Q: What does DLPNO-CCSD(T)/CBS//B3LYP-D4 plus ωB97M-V/SMD solvation give for the reaction of HF(aq) with the low-k SiOCH model cluster Si(CH₃)(OH)₂-OSiH₃ that cleaves the Si–O bond (1 extra explicit H2O, 1 M etchant, associative mechanism) (remark: this method missed its lab check; the change with temperature is unreliable)?
A: The log10 of the Eyring rate per bond in s⁻¹ (80 °C, 1 mol/L of etchant) is -2.5.

Q: What does r²SCAN give for an O atom (bonded to 3 In and 1 Zn at 2.10 to 2.24 Å) in amorphous oxide with a metal composition of In:Ga:Zn = 3:1:1 (no defects, quench #5) (remark: such values missed their lab check; a learned potential made the glass)?
A: The quadrupole coupling C_Q of ¹⁷O is -1.86 MHz and the field-gradient asymmetry η is 0.77.

Q: What does optB86b-vdW on r²SCAN geometries give for a titanium-for-nickel substitution (TiNi) in trigonal Al₃Ni₂ in P3̄m1, no. 164 (remark: not checked against measurements)?
A: The solution energy (against bulk Ti and bulk Ni) is 2.89 eV.

Task: estimate the r²SCAN result for vacancy-mediated migration of zinc in cubic RuTi in Pm3̄m, no. 221 (substitutional on the Ru site, paired with V_Ru) (remark: not checked against measurements).
Answer: solute-vacancy binding energy (positive if they attract) 0.05 eV

Task: estimate the optB88-vdW on rev-vdW-DF2 geometries result for an ordered monolayer of the amine C8H19N (R-NH2 → RNH2*, R = octyl) on bare WC(0001), ending in W (remark: this kind of calculation missed its lab check).
Answer: packing density with the lowest energy per molecule (out of 3.9, 4.55 and 5.47) 3.90 molecules/nm²

Q: What does rev-vdW-DF2//r²SCAN+rVV10 give for the reaction O-H* + AlCl3 → O-AlCl2* + HCl (first ligand exchange) on hydroxylated α-Al₂O₃(0001), with 5.1 terminal OH and 5.1 bridging OH per nm² (simulation box cross-sectional area: 1.37 nm2) (remark: not checked against measurements; includes a rearrangement of the surface; other bonds change too)?
A: The adsorption energy before reaction (negative if bound) is -2.55 eV.

Q: What does ωB97X-D3(BJ) give for the first-order saddle point on the gas-phase protolysis pathway from W(OH)₃Br₂ + H₂O to W(OH)₄Br + HBr (S = 1/2 pathway, step 2/2)?
A: The H-Br distance (bond that the reaction forms) is 1.57 Å and the H-Br Mayer bond order (bond that the reaction forms) is 0.72.

Task: estimate the r²SCAN with HSE06 band edges result for Pt on Ge's site in alpha-quartz GeO2 in P3121 (in the growth that favours it most, with chemical potentials relative to the elements of 0 eV for Pt and -3.08 eV for Ge) (remark: not checked against measurements).
Answer: formation energy with Fermi level at valence band top (charge +2) 0.67 eV, formation energy with Fermi level at valence band top (charge +1) 1.75 eV, formation energy with Fermi level at valence band top (charge 0) 3.81 eV, formation energy with Fermi level at valence band top (charge -1) 7.46 eV, formation energy with Fermi level at valence band top (charge -2) 12.41 eV and formation energy with Fermi level in mid gap 3.81 eV

Q: What does r²SCAN give for an In atom (bonded to 5 O and 1 H; to 5 O without the defect; 2.07 Å from the defect) at interstitial H (charge -1; as H on metal; nearest metals Ga at 1.7 Å, In at 2.1 Å, Zn at 3.5 Å, Ga at 3.6 Å and Ga at 3.8 Å) in amorphous oxide with a metal composition of In:Ga:Zn = 1:2:1 (remark: such values missed their lab check, which had only other elements; a learned potential made the glass; usually not the lowest form at this charge; includes a lasting rearrangement of the glass)?
A: The quadrupole coupling C_Q of ¹¹⁵In is 394 MHz and the field-gradient asymmetry η is 0.32.

Q: What does GGA-PBEsol give for a Co cluster with 4 atoms on θ-TaN(0001), the next N sites being fully occupied by NH (remark: an idealized termination; the same calculation in r2SCAN+rVV10 missed its lab check; reactions weren't searched for, so a lower one may exist)?
A: The energy of a form that breaks surface bonds, relative to the lowest intact form is -1.78 eV.

Q: What does r²SCAN+rVV10 give for the band of the rock of CH3 bonded to O (6 modes per cell) at the reacting site before the step O-Hf(OMe)3* + H2S → O-Hf(OMe)2(SH)* + MeOH (earlier: Hf(OMe)4 monomer binds at O-H and loses OMe as MeOH) on SiO₂(101) (α-cristobalite, 4.9 single silanols/nm²) (computational cell 1.6 nm² in area) (remark: such values missed their lab check in r2SCAN+rVV10)?
A: The harmonic wavenumber of the band's lowest mode is 1172 cm-1, the harmonic wavenumber of the band's highest mode is 1185 cm-1, the harmonic wavenumber (as seen by a field normal to the surface) is 1184 cm-1 and the harmonic wavenumber (as seen by a field parallel to the surface) is 1179 cm-1.

Task: estimate the ωB97M-V//ωB97X-D3(BJ) result for the gas-phase dissociative ionization e⁻ + MgCp2(OH2) → MgCp(OH2) + Cp⁺ + 2 e⁻ (remark: not checked against measurements).
Answer: thermochemical threshold energy at 0 K 11.82 eV

Task: estimate the harmonic transition-state theory on RPBE//rev-vdW-DF2 result for the reaction MoO2F2* → MoOF2* + O* on Mo(110) precovered with 23.2 B per nm² (1.12 nm² cell) (remark: may be too fast, as any rise to the separated fragments isn't counted).
Answer: log10 of the forward rate constant in s⁻¹ (200 °C) 6.3, log10 of the forward rate constant in s⁻¹ (300 °C) 7.4, log10 of the forward rate constant in s⁻¹ (400 °C) 8.2 and log10 of the reaction probability per collision from the gas (300 °C) -4.6

Q: What does r²SCAN on HSE06 geometries give for the aluminum–silicon complex (AlHf–SiHf) in HZO (HfZrO₄) in Pc, no. 7 (polar orthorhombic phase, Hf and Zr in alternate (001) planes, charge 0, spin 1/2, about C1 symmetry, nucleus: Zr with 7 O at 2.05 to 2.32 Å, 3.44 Å from the atom with the most spin) (remark: a lower, rearranged state exists; the isotropic part lacks core polarization; in a test radical the isotropic part was over 25% off the all-electron value)?
A: The axial ⁹¹Zr hyperfine coupling b (A∥ = a + 2b) is -0.40 MHz.

Q: What does LC-ωPBE-D3(BJ)/SMD//B3LYP-D4 give for the aqueous cleavage of the Si-O bond of SiF3-OSi(OH)3 (a cluster model of SiO2) by acid hydrolysis with H3O⁺ (6 further explicit waters, etchant at 1 mol/L, associative path) (remark: this method missed its lab check; the change with temperature is unreliable; probably too high, as the hydronium must stay beside the bond)?
A: The log10 of the Eyring rate per bond in s⁻¹ (80 °C, 1 mol/L of etchant) is 4.2 and the log10 of the Eyring rate per bond in s⁻¹ (160 °C, 1 mol/L of etchant) is 3.8.

Task: estimate the r²SCAN result for a Zn atom (bonded to 4 O; 2.96 Å from the defect) at interstitial H (charge -1; as H on metal; nearest metals Zn at 1.7 Å, Zn at 1.8 Å, Zn at 2.9 Å, Zn at 3.0 Å and Ga at 3.1 Å) in amorphous gallium zinc oxide with an atomic Ga:Zn ratio of 1:5 (remark: such values missed their lab check; a learned potential made the glass; usually not the lowest form at this charge).
Answer: quadrupole coupling C_Q of ⁶⁷Zn 20.5 MHz and field-gradient asymmetry η 0.33

Q: What does r²SCAN give for an added rhodium atom in amorphous silicon oxycarbide with 9% C and no H (charge 0 e, most stable site in each amorphous cell, cell-averaged) (remark: the glass is a bond-switching model)?
A: The Bader charge of Rh is -0.31 e and the net spin moment is 1 μB.

Q: What does r²SCAN on HSE06 geometries give for Ca on Al's site next to Mg on Al's site in wurtzite AlN in P63mc (charge 0, spin 1, about Cs symmetry, nucleus: N with 2 Al at 1.87 Å, 1 Mg at 2.06 Å and 1 Ca at 2.25 Å, 3.77 Å from the atom with the most spin) (remark: the ground state is unsure; in a test radical the isotropic part was over 25% off the all-electron value)?
A: The isotropic ¹⁴N hyperfine coupling a is 19.6 MHz and the axial ¹⁴N hyperfine coupling b (A∥ = a + 2b) is 16.6 MHz.

Q: What does r²SCAN give for substitutionally Ti-doped Zn₂SnO₄ (P₄₁₂₂) (25% of Sn sites, 3.1×10²¹ cm⁻³) (neutral dopants in a periodic supercell, undoped r2SCAN lattice parameters, without SOC) (remark: not checked against measurements)?
A: The mean energy of the second-lowest Ti d level in the conduction band (above the valence band edge) is 5.67 eV, the bottom of the second-lowest Ti d level in the conduction band (above the valence band edge) is 4.74 eV, the top of the second-lowest Ti d level in the conduction band (above the valence band edge) is 6.35 eV, the filling of the second-lowest Ti d level in the conduction band is 0.0 % and the share on Ti of the second-lowest Ti d level in the conduction band is 48 %.

Task: estimate the rev-vdW-DF2 on r²SCAN+rVV10 geometries result for one Hf atom on suspended single-layer h-BN with a 21.8° tilt GB made of 5-7 rings, N-N bonded (remark: not checked against measurements; a trap on the path costs more to leave; from below, a trap on the path costs more to leave; the highest hop lies on one face, not in the crossing; assumes that the spin changes freely).
Answer: barrier to pass through the sheet from where it lands (from above) 0.33 eV and barrier to pass through the sheet from where it lands (from below) 0.47 eV

Task: estimate the harmonic transition-state theory on rev-vdW-DF2 result for the reaction RuCp2* → Ru(cyclo[CCHCHCHCH])(Cp)* + H* on Al-terminated RuAl(100) precovered with 16.1 H per nm² (slab area 1.61 × 10⁻¹⁴ cm² per cell) (remark: this method missed its lab check on clean surfaces' barriers; the barrier may be too high, as the path starts above the reactants' lowest state; the barrier may be too low, as DFT didn't follow the whole path; may be too fast, as any rise to the separated fragments isn't counted).
Answer: log10 of the forward rate constant in s⁻¹ (200 °C) 4.6, log10 of the forward rate constant in s⁻¹ (300 °C) 6.0 and log10 of the forward rate constant in s⁻¹ (400 °C) 7.0

Q: What does r²SCAN+rVV10 with HSE06 band edges give for a strontium-for-antimony substitution (SrSb) in stibnite antimony sulfide in Pnma, no. 62 (Wyckoff 4c, CN = 6 (S), d_avg = 2.84 Å) (remark: this method missed its lab check)?
A: The transition level above valence band (+1/-1) is 0.45 eV and the transition level below conduction band (+1/-1) is 1.37 eV.

Q: What does harmonic transition-state theory on optB88-vdW//rev-vdW-DF2 give for W(CH₃)₆* → W(CH₂)(CH₃)₅* + H* on Si-terminated tetragonal WSi₂(112) with 14.5 preadsorbed Si atoms/nm² (slab area 1.24 × 10⁻¹⁴ cm² per cell) (remark: the same calculation in rev-vdW-DF2 missed its lab check on clean surfaces' barriers; an adsorbed state may be short-lived; the search may have missed a lower arrangement of the layer; a lower path, on which other bonds change too, may exist; the barrier may be too low, as DFT didn't follow the whole path; may be too fast, as any rise to the separated fragments isn't counted)?
A: The log10 of the forward rate constant in s⁻¹ (200 °C) is -5.5, the log10 of the forward rate constant in s⁻¹ (300 °C) is -2.0 and the log10 of the forward rate constant in s⁻¹ (400 °C) is 0.4.

Task: estimate the DLPNO-CCSD(T)/CBS//B3LYP-D4 plus ωB97M-V/SMD solvation result for the aq. reaction producing SiF₃(OSiF₃) + H₂O from SiF₃(SiF₃) + H₂O₂ (solutes in molecular (undissociated) form, 1 M in pure water, implicit solvation only) (remark: checked against only a few measurements).
Answer: Gibbs energy of reaction at 25 °C -600.0 kJ/mol